First-principles data

FeNi(112̄0) (P6̄m2, hexagonal), t_film = 5.0 Å
functional: PBE
average nearest-neighbor distance ⟨d_NN⟩: 2.427 angstrom
distance between the top and bottom atomic planes of the slab: 3.662 angstrom
minimum interatomic distance: 2.419 angstrom

hexagonal niobium diboride(112̄0), t_film = 6.2 Å
functional: PBEsol
average nearest-neighbor distance ⟨d_NN⟩: 1.965 angstrom
distance between the top and bottom atomic planes of the slab: 4.636 angstrom
minimum interatomic distance: 1.730 angstrom

WCo3 (Pm-3m), (111) surface, 8.3 Å film
functional: PBE
average nearest-neighbor distance ⟨d_NN⟩: 2.436 angstrom
distance between the top and bottom atomic planes of the slab: 6.220 angstrom
minimum interatomic distance: 2.426 angstrom

thortveitite-type scandium disilicate(110), t_film = 10.2 Å
functional: PBEsol
average nearest-neighbor distance ⟨d_NN⟩: 1.712 angstrom
distance between the top and bottom atomic planes of the slab: 9.259 angstrom
minimum interatomic distance: 1.618 angstrom

TiCoSi(010) (Pnma, orthorhombic), t_film = 5.5 Å
functional: PBEsol
average nearest-neighbor distance ⟨d_NN⟩: 2.343 angstrom
distance between the top and bottom atomic planes of the slab: 3.879 angstrom
minimum interatomic distance: 2.274 angstrom

ScNbC₂(112̄0) (R3̄m, rhombohedral), t_film = 4.8 Å
functional: PBEsol
average nearest-neighbor distance ⟨d_NN⟩: 2.159 angstrom
distance between the top and bottom atomic planes of the slab: 3.132 angstrom
minimum interatomic distance: 2.115 angstrom

C11b NbSi2 (I4/mmm), (001) surface, 8.2 Å film
functional: LDA
average nearest-neighbor distance ⟨d_NN⟩: 2.515 angstrom
distance between the top and bottom atomic planes of the slab: 6.257 angstrom
minimum interatomic distance: 2.501 angstrom

W₂MoSi₆, (100) film, approximately 12 Å in thickness, {112}-oriented in the parent tetragonal frame, germanium in place of the outermost silicon
functional: PBEsol
average nearest-neighbor distance ⟨d_NN⟩: 2.514 angstrom
vertical distance between the top and bottom atoms: 11.56 angstrom
nearest-neighbor distance between a substituted site and the rest of the film: 2.433 angstrom

Hf₃TiS₈ (P3̄m1, trigonal), sheet, 3-layer slab
functional: PBE+D3(BJ)
average nearest-neighbor distance ⟨d_NN⟩: 2.481 angstrom
vertical distance between the top and bottom atoms: 14.37 angstrom
mean layer spacing: 5.708 angstrom

Pb₄TeSSe₂(100) (I4/mmm, tetragonal), t_film = 6.2 Å
functional: PBEsol
average nearest-neighbor distance ⟨d_NN⟩: 2.799 angstrom
distance between the top and bottom atomic planes of the slab: 3.595 angstrom
minimum interatomic distance: 2.664 angstrom

In₄AlSb₅(100) (Imm2, orthorhombic), t_film = 6.9 Å
functional: PBEsol
average nearest-neighbor distance ⟨d_NN⟩: 2.765 angstrom
distance between the top and bottom atomic planes of the slab: 5.209 angstrom
minimum interatomic distance: 2.653 angstrom

TaNbC₂(110) (P4/mmm, tetragonal), t_film = 6.7 Å
functional: PBEsol
average nearest-neighbor distance ⟨d_NN⟩: 2.154 angstrom
distance between the top and bottom atomic planes of the slab: 4.648 angstrom
minimum interatomic distance: 2.074 angstrom